DFT results

crystal & space group & functional & result \\
\hline
orthorhombic Rb$_{2}$FeSe$_{2}$ & Ibam & r2SCAN+rVV10 & m$_{h}$* along c 14 m₀; m*$_{h}$,a 39 m₀ \\
tetragonal Ni$_{5}$Si$_{3}$ & I4cm & DFT-r2SCAN & mean Bader charge on nickel atoms -0.28 e; mean Bader charge on silicon atoms 0.47 e \\
tetragonal BaAg$_{4}$In$_{2}$ & I4/mcm & DFT-r2SCAN & atomic volume 23.7 A^3/atom \\
BaAg2Bi2O6 & C2/m & DFT-r2SCAN & calculated band gap 0.00 eV \\
rhombohedral Y$_{2}$ZnTiO$_{6}$ & R3 & DFT-r2SCAN & Y 4d PDOS per atom integrated over occupied states 1.2; centroid of the occupied Y 4d PDOS (E$_{VBM}$ = 0) -2.68 eV; Zn 3d PDOS per atom integrated over occupied states 10; centroid of the occupied Zn 3d PDOS (E$_{VBM}$ = 0) -4.17 eV; Ti 3d PDOS per atom integrated over occupied states 2.0; centroid of the occupied Ti 3d PDOS (E$_{VBM}$ = 0) -2.90 eV \\
monoclinic Am$_{2}$O$_{2}$I & C2/m & DFT-r2SCAN & mean Bader charge on americium atoms 1.73 e; mean Bader charge on oxygen atoms -1.35 e; mean Bader charge on iodine atoms -0.77 e \\
hexagonal ScMgCu & P$\bar{6}$2m & DFT-r2SCAN & average volume of scandium atoms by Bader partitioning 13.5 Å3; average volume of magnesium atoms by Bader partitioning 7.5 Å3; average volume of copper atoms by Bader partitioning 34.8 Å3 \\
monoclinic Na$_{2}$PuBr$_{2}$Cl$_{4}$ & C2/m & r2SCAN+U & average volume of sodium atoms by Bader partitioning 10.5 Å3; average volume of plutonium atoms by Bader partitioning 18.4 Å3; average volume of bromine atoms by Bader partitioning 43.3 Å3; average volume of chlorine atoms by Bader partitioning 35.6 Å3 \\
tetragonal Cu$_{3}$Ag$_{4}$ & I4mm & DFT-r2SCAN & Drude plasma energy ħΩ_p 8.44 eV; √⟨v_F²⟩ 12.2 ×10⁵ m/s; figure of merit ρ$_{0λ}$ 8.59 ×10⁻¹⁶ Ω m²; ħω_p,min 8.15 eV; maximum plasma energy ħω_p 8.58 eV; ρ$_{0λ}$ along the best axis 8.11 ×10⁻¹⁶ Ω m² \\
orthorhombic Ca$_{6}$Au$_{5}$Ge & Cmmm & DFT-r2SCAN & mean Bader charge on calcium atoms 1.39 e; mean Bader charge on gold atoms -1.35 e; mean Bader charge on germanium atoms -1.60 e \\
orthorhombic Hf$_{6}$RuZn$_{5}$ & Cmmm & DFT-r2SCAN & average volume of hafnium atoms by Bader partitioning 15.7 Å3; average volume of ruthenium atoms by Bader partitioning 24.0 Å3; average volume of zinc atoms by Bader partitioning 18.4 Å3 \\
orthorhombic CaPd$_{5}$In$_{7}$ & Imm2 & DFT-r2SCAN & imaginary dielectric function ε$_{2}$ (interband only) at 3 eV 11; imaginary dielectric function ε$_{2}$ (interband only) at 5 eV 6.3 \\